{"compound": "Nb1 P1", "space_group": "I41md", "system": "self-supporting film (orientation (112), thickness 1.09 nm), [1-10] transport at 300 K, 10 atomic planes, top and bottom surfaces differ, upper one terminated by Nb", "method": "DFT (r2SCAN)", "remark": "not checked against measurements; magnetic here, unlike the bulk, perhaps spuriously; functionals differ widely on its moments", "ballistic Landauer conductance per width [G₀/nm]": 2.44, "ballistic conductance per unit cross-sectional area [×10¹⁵ S/m²]": 0.173, "ballistic conductance per unit area relative to bulk": 2.61, "conductivity normalised by its bulk value at the same constant τ": 0.746, "relative contribution of the majority spin channel to the total ballistic conductance [%]": 61}
{"compound": "Al1 Ir1", "space_group": "Pm-3m", "system": "self-supporting film (orientation (110), thickness 0.42 nm), 2-monolayer film, J ∥ [1-10], 300 K", "method": "PBEsol on rescaled r2SCAN geometries", "remark": "not checked against measurements", "width-normalized ballistic conductance at ΔE_F = -0.2 eV [G₀/nm]": 7.15, "width-normalized ballistic conductance at ΔE_F = -0.1 eV [G₀/nm]": 7.74, "width-normalized ballistic conductance at ΔE_F = +0.1 eV [G₀/nm]": 7.47, "width-normalized ballistic conductance at ΔE_F = +0.2 eV [G₀/nm]": 7.01}
{"compound": "Ir", "space_group": "Fm-3m", "system": "self-supporting film (orientation (111), thickness 0.67 nm), 3-monolayer film, J ∥ [1-21], 300 K", "method": "PBEsol + non-self-consistent spin-orbit coupling on rescaled r2SCAN geometries", "remark": "not checked against measurements", "ballistic Landauer conductance per width [G₀/nm]": 17.0, "ballistic conductance per unit cross-sectional area [×10¹⁵ S/m²]": 1.98, "ballistic conductance per unit area relative to bulk": 1.03, "conductivity normalised by its bulk value at the same constant τ": 0.701}
{"compound": "Al1 Ru1", "space_group": "Pm-3m", "system": "self-supporting film (orientation (111), thickness 1.12 nm), 13 atomic layers, Al-terminated on both sides, T = 300 K, transport along [10-1]", "method": "PBEsol on rescaled r2SCAN geometries", "remark": "not checked against measurements", "ballistic Landauer conductance per width [G₀/nm]": 10.8, "ballistic conductance per unit cross-sectional area [×10¹⁵ S/m²]": 0.752, "ballistic conductance per unit area relative to bulk": 0.549, "conductivity normalised by its bulk value at the same constant τ": 0.229}
{"compound": "Co1 Si1", "space_group": "P213", "system": "self-supporting film (orientation (100), thickness 0.66 nm), thickness: 12 atomic layers, both terminations: Co/Si, cut 0.87 Å above the next Co/Si layer, top-face adsorbate: H (ordered, 5.2 atoms/nm²), T: 300 K, current: in-plane <100> axis of higher conductance", "method": "RPBE on rescaled r2SCAN geometries", "remark": "not checked against measurements", "width-normalized ballistic conductance at ΔE_F = -0.2 eV [G₀/nm]": 3.07, "width-normalized ballistic conductance at ΔE_F = -0.1 eV [G₀/nm]": 2.79, "width-normalized ballistic conductance at ΔE_F = +0.1 eV [G₀/nm]": 3.45, "width-normalized ballistic conductance at ΔE_F = +0.2 eV [G₀/nm]": 3.43}
{"compound": "Ni1 Si1", "space_group": "Pnma", "system": "self-supporting film (orientation (001), thickness 1.67 nm), 24-atomic-layer slab, both surfaces Si-terminated, unrelaxed spacing of 0.59 Å to the subsurface Ni layer, T = 300 K, transport along [010]", "method": "RPBE on rescaled r2SCAN geometries", "remark": "not checked against measurements; a slightly lower magnetic state may exist", "ballistic Landauer conductance per width [G₀/nm]": 11.5, "ballistic conductance per unit cross-sectional area [×10¹⁵ S/m²]": 0.524, "ballistic conductance per unit area relative to bulk": 0.931, "conductivity normalised by its bulk value at the same constant τ": 0.771}
{"compound": "Cu", "space_group": "Fm-3m", "system": "free-standing 1.39 nm thick (110) film, 11 atomic layers, 300 K, current along [1-10]", "method": "RPBE on rescaled r2SCAN geometries", "remark": "not checked against measurements", "width-normalized ballistic conductance at ΔE_F = -0.2 eV [G₀/nm]": 20.6, "width-normalized ballistic conductance at ΔE_F = -0.1 eV [G₀/nm]": 20.6, "width-normalized ballistic conductance at ΔE_F = +0.1 eV [G₀/nm]": 20.9, "width-normalized ballistic conductance at ΔE_F = +0.2 eV [G₀/nm]": 21.5}
{"compound": "Al3 Ti1", "space_group": "I4/mmm", "system": "self-supporting film (orientation (001), thickness 1.93 nm), D022 structure, 9 atomic layers, both faces Al-terminated, 300 K, current along [010]", "method": "DFT (r2SCAN)", "remark": "not checked against measurements", "width-normalized ballistic conductance at ΔE_F = -0.2 eV [G₀/nm]": 10.1, "width-normalized ballistic conductance at ΔE_F = -0.1 eV [G₀/nm]": 9.31, "width-normalized ballistic conductance at ΔE_F = +0.1 eV [G₀/nm]": 9.04, "width-normalized ballistic conductance at ΔE_F = +0.2 eV [G₀/nm]": 9.67}
{"compound": "TiSi2", "space_group": "Fddd", "system": "free-standing 0.64 nm thick (001) film, with a the shortest axis and c the longest, 3 atomic layers, with 5.1 Cl atoms/nm² adsorbed in an ordered layer on the top face, 300 K, current along [100]", "method": "PBEsol on rescaled r2SCAN geometries", "remark": "not checked against measurements", "width-normalized ballistic conductance at ΔE_F = -0.2 eV [G₀/nm]": 2.97, "width-normalized ballistic conductance at ΔE_F = -0.1 eV [G₀/nm]": 3.77, "width-normalized ballistic conductance at ΔE_F = +0.1 eV [G₀/nm]": 5.18, "width-normalized ballistic conductance at ΔE_F = +0.2 eV [G₀/nm]": 5.05}
{"compound": "Mo2 N1", "space_group": "I41/amd", "system": "self-supporting film (orientation (100), thickness 0.43 nm), 2-monolayer film, J ∥ [010], 300 K", "method": "PBEsol + non-self-consistent spin-orbit coupling on rescaled r2SCAN geometries", "remark": "not checked against measurements", "width-normalized ballistic conductance at ΔE_F = -0.2 eV [G₀/nm]": 4.69, "width-normalized ballistic conductance at ΔE_F = -0.1 eV [G₀/nm]": 6.01, "width-normalized ballistic conductance at ΔE_F = +0.1 eV [G₀/nm]": 5.14, "width-normalized ballistic conductance at ΔE_F = +0.2 eV [G₀/nm]": 5.22}
{"compound": "Al2 Cu1", "space_group": "I4/mcm", "system": "self-supporting film (orientation (100), thickness 0.8 nm), 8 atomic layers, symmetric Al termination, as-cut d_12 = 1.09 Å to the subsurface Al layer, T = 300 K, I ∥ [001]", "method": "PBEsol on rescaled r2SCAN geometries", "remark": "not checked against measurements", "width-normalized ballistic conductance at ΔE_F = -0.2 eV [G₀/nm]": 9.00, "width-normalized ballistic conductance at ΔE_F = -0.1 eV [G₀/nm]": 8.80, "width-normalized ballistic conductance at ΔE_F = +0.1 eV [G₀/nm]": 8.62, "width-normalized ballistic conductance at ΔE_F = +0.2 eV [G₀/nm]": 9.78}
{"compound": "Pt", "space_group": "Fm-3m", "system": "self-supporting film (orientation (110), thickness 3.05 nm), 22-monolayer film, J ∥ [1-10], 300 K", "method": "PBEsol + non-self-consistent spin-orbit coupling", "remark": "not checked against measurements", "width-normalized ballistic conductance at ΔE_F = -0.2 eV [G₀/nm]": 56.7, "width-normalized ballistic conductance at ΔE_F = -0.1 eV [G₀/nm]": 57.4, "width-normalized ballistic conductance at ΔE_F = +0.1 eV [G₀/nm]": 49.4, "width-normalized ballistic conductance at ΔE_F = +0.2 eV [G₀/nm]": 46.3}
{"compound": "Mo", "space_group": "Im-3m", "system": "self-supporting film (orientation (110), thickness 0.45 nm), 2-monolayer film, J ∥ [001], 300 K", "method": "PBEsol + non-self-consistent spin-orbit coupling on rescaled r2SCAN geometries", "remark": "not checked against measurements", "ballistic Landauer conductance per width [G₀/nm]": 11.2, "ballistic conductance per unit cross-sectional area [×10¹⁵ S/m²]": 1.96, "ballistic conductance per unit area relative to bulk": 1.51, "conductivity normalised by its bulk value at the same constant τ": 1.18}
{"compound": "W", "space_group": "Im-3m", "system": "self-supporting film (orientation (100), thickness 0.63 nm), 4-monolayer film, J ∥ [011], 300 K", "method": "PBEsol on rescaled r2SCAN geometries", "remark": "not checked against measurements; functionals differ widely on its moments", "ballistic Landauer conductance per width [G₀/nm]": 8.46, "ballistic conductance per unit cross-sectional area [×10¹⁵ S/m²]": 1.04, "ballistic conductance per unit area relative to bulk": 1.15, "conductivity normalised by its bulk value at the same constant τ": 0.519}
{"compound": "Mo1 P1", "space_group": "P-6m2", "system": "self-supporting film (orientation (0001), thickness 4.93 nm), 31 atomic layers, Mo-terminated on both sides, T = 300 K, transport along [11-20]", "method": "DFT (r2SCAN)", "remark": "not checked against measurements", "ballistic Landauer conductance per width [G₀/nm]": 36.4, "ballistic conductance per unit cross-sectional area [×10¹⁵ S/m²]": 0.572, "ballistic conductance per unit area relative to bulk": 0.954, "conductivity normalised by its bulk value at the same constant τ": 0.779}
{"compound": "TaAs", "space_group": "I41md", "system": "free-standing 0.45 nm thick (112) film, 4 atomic layers, unlike faces with the top one Ta-terminated, 300 K, current along [11-1]", "method": "DFT (r2SCAN)", "remark": "not checked against measurements", "width-normalized ballistic conductance at ΔE_F = -0.2 eV [G₀/nm]": 2.65, "width-normalized ballistic conductance at ΔE_F = -0.1 eV [G₀/nm]": 0.571, "width-normalized ballistic conductance at ΔE_F = +0.1 eV [G₀/nm]": 0.572, "width-normalized ballistic conductance at ΔE_F = +0.2 eV [G₀/nm]": 2.07}